We ran HSE06 on r2SCAN geometries on an O atom (bonded to 2 Ga and 1 Zn at 1.83 to 2.13 Å) in amorphous ternary oxide containing gallium and zinc in a mole ratio of 1 to 5 (defect-free, quenched sample 1) (remark: such values missed their lab check; a learned potential made the glass; the sign means little, as η is near 1) and found that its oxygen-17 quadrupolar coupling C_Q is -5.59 MHz. We ran r2SCAN on an O atom (bonded to 3 In at 2.09 to 2.14 Å) in amorphous ternary oxide containing indium and zinc in a mole ratio of 2 to 1 (defect-free, quenched sample 1) (remark: such values missed their lab check; a learned potential made the glass) and found that its oxygen-17 quadrupolar coupling C_Q is 4.06 MHz and its η_Q is 0.48. When an O atom (bonded to 3 In; 2.97 Å from the defect) at an O vacancy (charge +2; the missing O was bonded to 2 In and 2 Zn; nearest metals Zn at 1.8 Å, Zn at 2.1 Å, In at 2.3 Å, In at 2.7 Å and Ga at 3.3 Å) in amorphous In-Ga-Zn oxide (In:Ga:Zn = 2:1:1) is calculated with r2SCAN (remark: such values missed their lab check; a learned potential made the glass; includes a lasting rearrangement of the glass), the oxygen-17 quadrupolar coupling C_Q is 4.76 MHz and the η_Q is 0.54. We ran r2SCAN on an O atom (bonded to 2 In and 1 Ga; 3.84 Å from the defect) at interstitial H (charge -1; as a hydroxyl; nearest metals Zn at 2.5 Å, Zn at 2.5 Å, Zn at 2.6 Å, In at 2.7 Å and In at 2.7 Å) in amorphous InGaZnO_x (In/Ga/Zn molar ratio 2/1/3) (remark: such values missed their lab check; a learned potential made the glass; metals trap two of the electrons, and in HSE06 such forms are almost never as stable as charge +1; includes a lasting rearrangement of the glass; the sign means little, as η is near 1) and found that its oxygen-17 quadrupolar coupling C_Q is 4.70 MHz and its η_Q is 0.92.